Calculated properties

formula, system, functional, remark, ruthenium 3d5/2 electron binding energy below the Fermi level after calibration against a single experimental peak [eV], Ru 3d5/2 relative binding energy (substrate line set to zero) [eV]
Ru(0001) with one hcp-bound O atom per four top-layer Ru atoms (2×2 periodicity), "surface Ru atom (bonded to O and 9 Ru, and to Cl of the adsorbate; 1.1 Å below the adsorbate-free surface's top heavy atom) beside intact adsorbed TiCl4, 0.99 nm⁻² coverage", PBEsol ΔSCF on r2SCAN+rVV10 geometries, "its lab check passed, but had no case like this; partly dissociated, with a bond stretched by over 18%; at best metastable, as a reacted form is lower; a bond of the surface opens", 280.05, 0.06